Computed values

At the HSE06 hybrid DFT level, Bi on the Ga site in beta-gallium oxide in No. 12 (charge +1, spin 1/2, on the Ga site with 6 O at a mean 2.00 Å, about Cs symmetry, nucleus: O with 3 Ga at 1.89 to 2.13 Å and 1 Bi at 2.20 Å, 2.2 Å from the atom with the most spin) (remark: the sign means little, as η is near 1) shows an oxygen-17 quadrupole coupling constant (QCC) of -1.85 MHz and an asymmetry parameter of the electric-field-gradient (EFG) tensor of 0.93.
At the r2SCAN on HSE06 geometries level, Sc on the Al site in alpha-alumina (charge +1, spin 1/2, about C1 symmetry, nucleus: O with 3 Al at 1.85 to 1.95 Å and 1 Sc at 2.04 Å, 2.49 Å from the atom with the most spin) shows an oxygen-17 quadrupole coupling constant (QCC) of 1.66 MHz and a Voronoi spin population of the atom of 0.063 electrons.
At the r2SCAN on HSE06 geometries level, Mg on the Hf site adjacent to C on the O site in monoclinic hafnium oxide in No. 14 (charge -1, spin 1/2, on the O site with 3 Hf at a mean 2.08 Å, about C1 symmetry, nucleus: O with 1 C at 1.39 Å, 1 Mg at 2.12 Å and 2 Hf at 2.22 to 2.72 Å, 1.39 Å from the atom with the most spin) (remark: this charge is never the stable one) shows an oxygen-17 quadrupole coupling constant (QCC) of -8.36 MHz and a Voronoi spin population of the atom of 0.108 electrons.
At the r2SCAN on HSE06 geometries level, Na at an interstitial site adjacent to Ga on the Si site in α-quartz silica in No. 154 (charge +1, spin 1/2, about C1 symmetry, nucleus: O with 2 Si at 1.59 to 1.62 Å, 2.61 Å from the atom with the most spin) (remark: HSE06, which gave the structure, may spread the hole too far) shows an oxygen-17 quadrupole coupling constant (QCC) of -4.92 MHz and a Voronoi spin population of the atom of 0.034 electrons.
At the r2SCAN on HSE06 geometries level, Ta on the Zr site adjacent to Ca on the Zr site in monoclinic zirconia (charge 0, spin 1/2, about C1 symmetry, nucleus: O with 3 Zr at 2.06 to 2.23 Å, 2.61 Å from the atom with the most spin) (remark: this charge is never the stable one) shows an oxygen-17 quadrupole coupling constant (QCC) of -1.90 MHz and a Voronoi spin population of the atom of 0.092 electrons.
At the r2SCAN on HSE06 geometries level, Sc on Hf's site next to a vacancy of O in HfZrO4 in Pc (polar orthorhombic phase, Hf and Zr in alternate (001) planes, charge +2, spin 1/2, on the O site with 2 Hf and 1 Zr at a mean 2.11 Å, about C1 symmetry, nucleus: O with 2 Hf at 2.14 to 2.21 Å and 2 Zr at 2.20 to 2.22 Å, 2.72 Å from the atom with the most spin) shows an oxygen-17 quadrupole coupling constant (QCC) of -1.67 MHz and a Voronoi spin population of the atom of 0.018 electrons.